DFT results

crystal & space group & case & functional & remark & formation energy E$_{f}$ [eV] \\
\hline
Ge₃SSeTe & No. 8 & neutral oxygen in an interstitial position, 24-site supercell, all Δμ = 0 relative to the elemental phases & DFT (LDA) & doubtful: it includes the strain energy of another functional's geometry & -0.98 \\
Sb4Se3Te3 & P-1 & neutral Te-on-Sb antisite (next to 4 Se and 2 Te), 30-atom cell, from the pure elements & DFT (PBEsol) & - & 0.92 \\